MgGeN2 [R3m], +1% biaxial strain in the (0001) plane; PET-OMAD-S (machine-learned potential); lowest optical phonon at the zone centre (negative if imaginary) 147.8 cm⁻¹
ordered Sc0.5In0.5N [P-3m1]; PBEsol; lowest optical phonon at the zone centre (negative if imaginary) 76.94 cm⁻¹
Al3P2As [P3m1]; PBEsol; lowest optical phonon at the zone centre (negative if imaginary) 74.32 cm⁻¹
Al3PAs2 [P3m1]; WC; lowest optical phonon at the zone centre (negative if imaginary) 65.11 cm⁻¹